NiPtAgCuAl₄ [Pmm2] | EAM (force field) | energy relative to the composition-weighted average of Pt₂AgCuAl₄ and Ni₂AgCuAl₄ in their Pmm2 forms: -2.622 meV/atom